polar orthorhombic HfO2 (Pca2_1), Ti dopant on a Hf site next to a H interstitial defect, charge +2, spin 1/2, about C1 symmetry, nucleus: O with 1 Ti at 2.07 Å, 2 Hf at 2.16 to 2.31 Å and 1 O at 2.23 Å, with the most spin
functional: r2SCAN on HSE06 geometries
remark: the electron may be partly the host's own; in a test radical the isotropic part was over 25% off the all-electron value
¹⁷O isotropic hyperfine coupling constant: -83.1 MHz
A_dip(¹⁷O) (A∥ = A_iso + 2A_dip): -78.5 MHz